InAlO3 (space group R3m, #160) (-3.6% biaxial strain in the (11-20) plane) was studied in r2SCAN0, where its calculated lowest direct bandgap equals 5.533 eV.